| Compound | Symmetry | Case | Theory | E_vac − E_CBM [eV] |
|---|---|---|---|---|
| IOF₃(001) surface | #19 | terminated by F over F and I, from the bulk band edges | r²SCAN+rVV10 | 5.0 |
| Y₂WO₆(100) surface | #13 | terminated by half a layer of YO₂ over O, from the bulk band edges | HSE06 | 2.8 |
| C₅H₉CdClN₂S₃(1̄11) surface | #2 | terminated by 3 H over H, from the bulk band edges | r²SCAN+rVV10 | 2.0 |
| HgCd₂Te₃(010) surface | #9 | terminated by HgCdTe₂ over Cd₂Te₂, from the bulk band edges | r²SCAN+rVV10 | 4.8 |